First-principles data

compound  symmetry  theory  remark  E_f [eV atom⁻¹]  experiment
intermetallic PtAuSn₆  R3̄  PET-OMAD-S (machine-learned potential)  -  -0.17  -
cadmium lead magnesium oxide (CdPbMg₂O₄)  Pmm2  DFT (LDA)  doubtful: it includes the strain energy of another functional's geometry  -1.88  -
potassium indium selenide (KInSe₂)  I4̄2d  DFT-r2SCAN  -  -1.07  -
Mg₂Zn₄Se₅Te  Cm  PET-OMAD-S (machine-learned potential)  -  -0.78  -
intermetallic TiCr₂Ag₉  P4/mmm  MACE-MPA-0 (machine-learned potential)  -  0.25  -
Ag₂MgSiSeTe₃  Cm  PET-MAD-S 1.6+D3(BJ) (machine-learned potential)  -  -0.38  -
Cs3RbOCl2  Immm  DFT-r2SCAN  -  -1.73  -
Gd₃S₂F₄  I4/mmm  DFT-r2SCAN  -  -3.48  -
hafnium tungsten cobalt germanide (Hf₃WCo₂Ge₃)  Amm2  DFT-PBEsol  -  -0.62  -
C₆H₄BClF₃PO₂  C2/c  DFT (LDA)  doubtful: it includes the strain energy of another functional's geometry  -0.81  -
lithium aluminum hydride (Li₂AlH₅)  P4/mmm  mBEEF  -  -0.13  -
Rh6MnCuGa8  I4/mmm  DFT-r2SCAN  doubtful: it includes the strain energy of another functional's geometry  -0.55  -
TaNbZr₂Se₆Te₂  P3m1  DFT-HSE06  doubtful: it includes the strain energy of another functional's geometry  -1.09  -
CsO₃Cl  R3m  AM05  -  -0.89  formation enthalpy = -395.8 kJ/mol, or -0.8204 eV/atom (single crystal, 298 K)
iron tin selenide (Fe₃SnSe₂)  P6₃/mmc  DFT-HSE06  doubtful: it includes the strain energy of another functional's geometry  0.01  -
intermetallic WIr₈  I4/mmm  PET-OMat-S (machine-learned potential)  -  -0.16  -